[LAK on r²SCAN geometries] ZnO (P63mc) with Sb on 6.25% of the Zn sites (2.6×10²¹ cm⁻³), periodic array of neutral dopants, at the undoped r2SCAN lattice, site symmetry 1, no spin-orbit coupling (remark: not checked against measurements; another form is close in energy, and other methods may prefer it): mean energy of the Sb p level in the conduction band (above the valence band edge) = 4.19 eV, bottom of the Sb p level in the conduction band (above the valence band edge) = 3.24 eV, top of the Sb p level in the conduction band (above the valence band edge) = 5.69 eV, filling of the Sb p level in the conduction band = 0.0 %, share on Sb of the Sb p level in the conduction band = 35 %